S adsorbed on clean NiAl(110), coverage 13.0 nm⁻², 0.92 nm² cell by r2SCAN+rVV10 (remark: a rebuilt layer, which a real surface needn't reach; from a provisional projection; r2SCAN+rVV10's magnetism here may be an artefact) -> pre-modification ⟨ICOHP(Al–Ni)⟩ over unbroken backbonds of outward-displaced surface Al coordinated by 4 added S -1.62 eV, mean ICOHP of unbroken Al–Ni backbonds after surface modification (lifted surface Al bound to 4 added S) -0.35 eV